Simulation summary

| Formula | Symmetry | Functional | Result |
|---|---|---|---|
| cubic TiZrPb2O6 | Fm-3m, No. 225 | r²SCAN | formation energy -2.59 eV/atom |
| cubic BiHgLi2 | F-43m, No. 216 | r2SCAN+rVV10 | net magnetic moment 0.00 μB/atom |